First-principles data

When CO on a distorted clean cubic TaN(100) surface (non-dissociative adsorption, θ = 0.65 nm⁻²) is calculated with RPBE (remark: the same calculation in r2SCAN+rVV10 missed its lab check; the thin slab distorts; the surface is metastable, as it has a lower form; at best metastable, as a reacted form is lower in r2SCAN+rVV10; a bond of the surface opens), the adsorption energy (negative if bound) is -1.84 eV.

When copper cluster (n = 5) on a bare MgO(100) substrate (lowest-energy 3D or upright configuration) is calculated with r2SCAN+rVV10, the minimum Cu–Cu distance within the cluster is 2.30 Å, the shortest distance to a surface O atom is 1.95 Å, the overall charge state of the cluster from Bader charge analysis is -0.35 e, the cluster net spin magnetic moment from Hirshfeld analysis is 0.8 μ_B and the cluster adhesion energy referenced to the unrelaxed gas-phase cluster in its supported shape (positive means bound) is 3.65 eV.

We ran optB88-vdW//rev-vdW-DF2 on BH on Ru(10$\bar{1}$1) (A = 0.93 nm²) and found that its mean formation energy per adsorbate at 17.3 per nm², against BH$_{3}$(g) and H$_{2}$(g) is -1.74 eV, its mean formation energy per adsorbate at 22.7 per nm², against BH$_{3}$(g) and H$_{2}$(g) is -1.47 eV and its mean formation energy per adsorbate at 23.8 per nm², against BH$_{3}$(g) and H$_{2}$(g) is -1.41 eV.

We ran rev-vdW-DF2 on Mo(CO) bound to the silicon-terminated (10$\bar{1}$1) face of hexagonal-phase MoSi$_{2}$ and found that its d$_{min}$(Mo–Si), adsorbate Mo to surface Si is 2.42 Å, its d$_{min}$(Mo_ads-Mo_surf) is 2.66 Å, its r(Mo–C) within the adsorbate is 2.04 Å and its r(C–O) within the adsorbate is 1.16 Å.

When a C atom (bonded to 3 H and P; one of 3 alike) of gaseous trimethyl(trimethylphosphine)gold (AuMe3(PMe3)) (isolated, in vacuum) is calculated with RPBE ΔSCF on r2SCAN+rVV10 geometries (remark: its lab check passed, but lacked some of these elements), the vacuum-referenced C 1s core-level binding energy calibrated against one experimental peak is 290.75 eV and the carbon 1s core-electron binding energy shift (ΔCEBE) from C bonded to 4 H in gaseous CH$_{4}$ is -0.09 eV.

When gaseous Si(OH)3(OMe) (name: trihydroxy(methoxy)silane) is calculated with binary-encounter-Bethe (BEB) theory on Hartree-Fock orbitals with an ωB97M-V threshold (remark: not checked against measurements), the ionization rate constant K$_{iz}$ for Maxwellian electrons at T$_{e}$ = 2 eV is 8.8e-17 m³/s, the ionization rate constant K$_{iz}$ for Maxwellian electrons at T$_{e}$ = 3 eV is 1e-15 m³/s, the ionization rate constant K$_{iz}$ for Maxwellian electrons at T$_{e}$ = 5 eV is 8.8e-15 m³/s and the ionization rate constant K$_{iz}$ for Maxwellian electrons at T$_{e}$ = 10 eV is 5.9e-14 m³/s.

We ran rev-vdW-DF2 on the dissociation of adsorbed CH$_{3}$CH(CH$_{3}$)NCCHN into adsorbed CH$_{3}$C(CH$_{3}$)NCCHN and H on the Al/Co-terminated CoAl(110) surface (remark: this method missed its lab check) and found that its E$_{a}$ from the adsorbed reactant is 0.79 eV.

We ran rev-vdW-DF2 on Mo(110) with one Mo atom 2.1 Å below the surface replaced by Ti and found that its vertical offset of Ti above the highest atoms of the clean substrate is -2.15 Å, its Ti offset from the lattice site is 0.02 Å, its shortest Ti–Mo distance is 2.67 Å, its q$_{Bader}$(Ti) is 1.04 e and its maximum relaxation distance of any host atom is 0.04 Å.

When slip by 1/2[11-1] on (112) in AlNi (Pm$\bar{3}$m) is calculated with LDA on r2SCAN geometries (remark: not checked against measurements), the γ$_{us}$ (normal relaxation only) is 959 mJ/m² and the γ-surface energy at the full slip vector, atoms relaxed only perpendicular to the slip plane is 1018 mJ/m².

When an In atom (bonded to 6 O; 2.78 Å from the defect) at interstitial H (charge -1; as a hydroxyl; nearest metals In at 2.4 Å, In at 2.6 Å, In at 2.7 Å, In at 2.8 Å and Ga at 3.1 Å) in amorphous indium-gallium oxide (2:1 In:Ga) is calculated with DFT-r2SCAN (remark: not checked against measurements; a learned potential made the glass; metals trap two of the electrons, and in HSE06 such forms are almost never as stable as charge +1; without the cell's charged background, about 0.2 eV higher per unit of positive charge; with the core hole its sign may differ), the initial-state contribution to the In 1s binding energy shift from the average over In atoms in the defect-free film is 0.26 eV and the defect-induced initial-state shift in the In 1s binding energy of the same atom is 0.49 eV.

When Rh(hfac) adsorbed on Rh(211) (hfac: hexafluoroacetylacetonate) is calculated with RPBE//rev-vdW-DF2 (remark: the same calculation in rev-vdW-DF2 missed its lab check), the E$_{form}$ (ref. Rh(s), H$_{2}$O(g), CH$_{4}$(g), HF(g), H$_{2}$(g)) is 11.47 eV.

When the second transition state in the aqueous cleavage of the Si-O bond of Si(OSiH3)2(SiH3)-OSiH3 (a cluster model of silicon's native oxide) by HF2⁻ (3 further explicit waters, etchant at 1 mol/L, associative path; at this point: Si-O breaks and H transfer) is calculated with B3LYP-D4/C-PCM, the interatomic distance r(Si-O) for the bond to the departing group is 2.278 Å and the abs(ν$_{imag}$) is 83 cm-1.

We ran ωB97M-V//PBE0-D3(BJ) on the gas-phase reaction GeMe3(OH) → GeMe2(OH) + Me and found that its bond dissociation enthalpy, ΔH_298 is 333.6 kJ mol⁻¹, its Gibbs energy change on reaction at 298 K and 1 bar is 285 kJ mol⁻¹, its Gibbs energy change on reaction at 500 K and 1 bar is 251 kJ mol⁻¹ and its Gibbs energy change on reaction at 700 K and 1 bar is 218 kJ mol⁻¹.

When an O atom (bonded to 3 Ga; 3.01 Å from the defect) at interstitial H (charge -1; as a hydroxyl; nearest metals Ga at 2.4 Å, Ga at 2.4 Å, Zn at 2.9 Å, Ga at 2.9 Å and Ga at 3.3 Å) in amorphous gallium-zinc oxide (5:1 Ga:Zn) is calculated with HSE06 on r2SCAN geometries (remark: such values missed their lab check; a learned potential made the glass; metals trap two of the electrons, and in HSE06 such forms are almost never as stable as charge +1), the electric quadrupole coupling constant C_Q of the O-17 nucleus is -5.85 MHz.

We ran r2SCAN+rVV10 on one Ga atom on free-standing monolayer 1H-MoSe2 with one Se vacancy in the upper face (at the transition state for passing through) and found that its deformation energy of the sheet is 5.14 eV.

We ran DFT-PBEsol on the band of the antisymmetric deformation of CH3 bonded to N (mixed with the umbrella of CH3 bonded to N; 8 modes per cell) at the reacting site before the step O-H* + O-Hf(C5H5)(NMe2)2* → (O)2Hf(C5H5)(NMe2)* + HNMe2 (earlier: HfCp(NMe2)3 binds at O-H and loses NMe2 as HNMe2) on amorphous SiO2 with 4.1 OH per nm² (1.5 nm² cell) (remark: not checked against measurements; one small patch, and a learned potential made the glass; rough, from few k-points) and found that its per-cell infrared absorption intensity summed over x and y in the surface plane is 75 km/mol.

We ran DFT-r2SCAN on a N–N defect pair (N$_\text{O}$–N$_\text{O}$) in monoclinic HfO$_{2}$ (charge +2, at a 3-fold site of O, C1 symmetry, atom: the other of the defect's two N, with 1 N and 2 Hf as neighbours) (remark: the ground state's spin is unsure) and found that its Einstein frequency along the stiffest axis (all other atoms fixed) is 1038 cm-1, its single-atom vibrational frequency along the axis of intermediate stiffness with all other atoms frozen is 510 cm-1 and its ν̃_E (softest axis, all other atoms fixed) is 333 cm-1.

When CuGeTi (Pnma) (relaxed using the r2SCAN functional, b the shortest axis and c the longest) is calculated with DFT-HSE06, the ⟨v$_{F}$⟩ is 3.54 ×10⁵ m/s.

We ran a collision-limit estimate on ωB97M(2)//PBE0-D3(BJ) on the gas-phase reaction Al(nacnac)3 → Al(nacnac)2 + nacnac (nacnac: N,N'-dimethyl-2,4-pentanediiminato) (remark: not checked against measurements; the program warned about an electronic state) and found that its log10(k∞,max/s⁻¹) at 200 °C is -16.4, its log10(k∞,max/s⁻¹) at 300 °C is -9.5 and its log10(k∞,max/s⁻¹) at 400 °C is -4.6.

When the reaction O-H* + MoOCl4 → O-MoOCl3* + HCl at a full inhibitor layer of ethanol (bound by EtOH + OH* → C2H5O* + H2O; 5.4 per nm²), less one molecule per cell, on amorphous Al$_{2}$O$_{3}$ surface bearing 7.2 OH groups per nm² (in-plane cell area 1.11 nm², pressure of the gas 10 Pa) is calculated with transition-state theory on r2SCAN+rVV10 (remark: not checked against measurements; from a constrained structure, not a true saddle; one patch of a glass that a learned potential made; the slab has a lower form; with estimated vibrations), the lg(r$_{net}$ / s⁻¹) per site, competing pathways excluded, T = 250 °C is -10.7, the lg(r$_{net}$ / s⁻¹) per site, competing pathways excluded, T = 400 °C is -8.4 and the lg(r$_{net}$ / s⁻¹) per site, competing pathways excluded, T = 550 °C is -7.0.

We ran DFT-r2SCAN on a C–P defect pair (C$_\text{Si}$–P$_\text{Si}$) in β-N$_{4}$Si$_{3}$ (charge -1, atom: C with 3 N at 1.51 to 1.53 Å and 1 Si at 1.95 Å, part of the defect) and found that its QTAIM atomic charge of C in the ground state is 0.47 e.

We ran r2SCAN-D4//ωB97X-D3(BJ) on the appearance of F⁺ from gaseous Ta(SiH$_{3}$)F$_{4}$ under electron impact (co-products: Ta(SiH$_{3}$)F$_{3}$ + 2 e⁻) (remark: not checked against measurements) and found that its 0 K thermochemical limit for the reaction is 23.62 eV.

We ran LAK ΔSCF on r2SCAN geometries on an O atom (of a hydroxyl; neighbours Zn at 1.94 Å (which has 4 O), Zn at 2.03 Å (5 O), Zn at 2.07 Å (4 O); H at 1.020 Å; 1.02 Å from the defect) at interstitial H (charge +1; as a hydroxyl; nearest metals Zn at 2.2 Å, Zn at 2.4 Å, Zn at 2.4 Å, Ga at 2.6 Å and Zn at 2.8 Å) in amorphous InGaZnO_x (In/Ga/Zn molar ratio 1/3/6) (remark: a learned potential made the glass; includes a lasting rearrangement of the glass; without the cell's charged background, about 0.2 eV higher per unit of positive charge) and found that its O 1s core-level binding energy shift relative to the O average in the defect-free film is 1.36 eV.

When an In atom (bonded to 5 O; 3.77 Å from the defect) at an O vacancy (charge +2; the missing O was bonded to 1 In, 1 Ga and 1 Zn; nearest metals Ga at 1.9 Å, In at 2.1 Å, Zn at 2.3 Å, Zn at 3.2 Å and Zn at 3.3 Å) in amorphous InGaZnO_x (In/Ga/Zn molar ratio 1/1/4) is calculated with LAK on r2SCAN geometries (remark: such values missed their lab check, which had only other elements; a learned potential made the glass; includes a lasting rearrangement of the glass), the ¹¹⁵In nuclear quadrupole coupling constant (C_Q) is 195 MHz.

We ran DFT-r2SCAN on polar orthorhombic (Pca21) ZrO2 with Mn on 6.25% of the cation sites and compensating vacancies on 3.12% of the O sites (stress-free, one quasi-random Zr30Mn2O62 cell, uniform polarization reversal through the tetragonal structure) (remark: not checked against measurements; probably an upper bound) and found that its ferroelectric switching barrier is 28.0 meV per formula unit.

When Si substituting for Co at the asymmetric 61.9° grain boundary (1 -5 5)/(-7 -1 1) (Σ17) in fluorite CoSi2 (lowest-energy of the configurations sampled, 1.98 antisite atoms nm⁻²) is calculated with LAK + Landauer transport (remark: the same calculation in r2SCAN missed its lab check on pure metals' clean boundaries; includes any change in the boundary's own structure; a lower structure may exist; may not be converged), the impurity-induced excess boundary resistance (resistance × area) is -1.394 fΩ m².

When a Zn atom (bonded to 4 O; 3.15 Å from the defect) at an O vacancy holding one H (charge +1; as H on metal; the missing O was bonded to 1 Ga and 2 Zn; nearest metals Ga at 1.7 Å, Zn at 2.0 Å, Ga at 3.0 Å, Zn at 3.1 Å and Ga at 3.7 Å) in amorphous InGaZnO4 of low density (5.53 g/cm³) is calculated with LAK on r2SCAN geometries (remark: such values missed their lab check; a learned potential made the glass), the C_Q(⁶⁷Zn) is 34.3 MHz.

When planar layered-hexagonal GaN, constrained flat (in-plane cell vectors of the wurtzite phase's (0001) plane scaled by 0% biaxial strain) is calculated with DFT-r2SCAN (remark: not checked against measurements), the lattice constant a is 3.184 Å and the c lattice parameter is 5.118 Å.

When gaseous RuCpH(CO)2 (name: dicarbonyl(cyclopentadienyl)hydridoruthenium) is calculated with ωB97X-D3(BJ), the Hirshfeld charge q(Ru) is 0.26 e, the Hirshfeld charge on the Cp ligand is -0.02 e, the Hirshfeld charge on the terminal H atom bonded to the central Ru is -0.09 e and the net Hirshfeld charge of each carbonyl (CO) ligand is -0.08 e.

We ran r2SCAN+rVV10 on a shorted capacitor of polar (Pca21) ZrO2 (001) between V(110) electrodes (8 cation planes thick, bcc V strained to fit the film, abrupt single-domain model, polarization counted from cubic fluorite) (remark: not checked against measurements; a band edge is near the Fermi level in r2SCAN+rVV10, so carriers may spill into the film) and found that its polarisation perpendicular to the film for its central atomic structure at E = 0, relative to Fm-3m fluorite is 47.0 μC/cm2 and its electric displacement field at the center of the film is 45.2 μC/cm2.

We ran r2SCAN+rVV10 on polar orthorhombic (Pca21) ZrO2 with Sc on 6.25% of the cation sites and Mo on 3.12% of the cation sites (stress-free, one quasi-random Zr29Sc2MoO64 cell) and found that its ECN(O) is 3.3 and its average bond length of O is 2.131 Å.

We ran RPBE + harmonic transition-state theory on rescaled r2SCAN geometries and vibrations on F$_\text{i}$ diffusion in Al$_{3}$Ru$_{2}$ (I4/mmm) (fast-diffusion direction, parallel to the (001) plane) (remark: not checked against measurements; the barrier differs much at the rougher settings that chose the path; most of the impurity would be trapped at vacancies, so a measured diffusivity would be lower) and found that its log10 of the diffusion coefficient in m²/s at 100 °C is -14.6, its log10 of the diffusion coefficient in m²/s at 400 °C is -11.4, its log10 of the diffusion coefficient in m²/s at 800 °C is -9.9, its Arrhenius activation energy E$_{a}$ of diffusion at 400 °C is 0.53 eV and its common logarithm of the diffusion frequency factor D₀ in m²/s at 400 °C is -7.4.